{"compound": "otherwise clean (001) surface of GaAs in the β2(2×4) structure", "system": "reaction AsH3(g) + CH3* → AsH2* + CH4(g) (exchange with a surface group; the molecule's H atom bonds to the surface group's C atom, and the rest of the molecule stays on the surface) at a surface Ga atom at the trench's edge, adjacent As-H group, surface supercell of 2.55 nm²", "method": "transition-state theory on HSE06-D3(BJ)//r²SCAN+rVV10", "remark": "not checked against measurements", "log10 of the gas-surface reaction rate in s⁻¹ per free site at a reactant gas pressure of 1 Torr and 400 °C": -1.4, "log10 of the gas-surface reaction rate in s⁻¹ per free site at a reactant gas pressure of 1 Torr and 550 °C": -0.7, "log10 of the gas-surface reaction rate in s⁻¹ per free site at a reactant gas pressure of 1 Torr and 700 °C": -0.2, "log k (base 10, s⁻¹) referenced to the adsorbed state, T = 400 °C": 3.2, "log k (base 10, s⁻¹) referenced to the adsorbed state, T = 550 °C": 4.8, "log k (base 10, s⁻¹) referenced to the adsorbed state, T = 700 °C": 5.9}
{"compound": "cubic ZnS (F-43m) with Br at 3.12% of the S positions and a dopant density of 8.0 × 10²⁰ /cm³", "system": "periodically doped with neutral impurities, r2SCAN cell parameters from before doping, excluding SOC", "method": "TASK on r²SCAN geometries", "remark": "the same calculation in HSE06 missed its lab check; the sampled k-points may miss some valleys", "optical bandgap increase of the undoped host with as many excess electrons in a homogeneous neutralizing background [eV]": 0.941, "optical effective mass of the undoped host with the same number of electrons added in a jellium background [m0]": 0.483, "unscreened plasma energy Ep of the undoped host with an equal conduction-electron density on a uniform positive background [eV]": 1.51}
{"compound": "Si-H bond of SiH3-H cleaved by HF with H3O⁺ in water", "system": "microsolvated by 3 additional H2O, c(preassociated etchant) = 1 mol/L, direct path without an adduct", "method": "ωB97M-V/C-PCM//B3LYP-D4", "remark": "this method missed its lab check", "overall free-energy barrier ΔG‡ (25 °C, largest climb from the reactants or any earlier minimum) [kJ/mol]": 109.9, "log10 of the Eyring rate constant per bond (s⁻¹) at 25 °C and 1 M preassociated etchant": -6.5}
{"compound": "the aqueous oxidation of the Ge-Ge bond of GeH2(GeH3)-GeH3 (a cluster model of germanium) by HO2⁻", "system": "6 further explicit waters, etchant at 1 mol/L, one-step oxidation", "method": "r²SCAN-D4/SMD//B3LYP-D4", "remark": "this method missed its lab check; the change with temperature is unreliable; ωB97M-V's barriers for Ge and SiGe are far above those from measured etch rates", "decadic logarithm of the Eyring–Polanyi rate per bond in s⁻¹ at 80 °C with etchant at 1 mol dm⁻³": -1.1}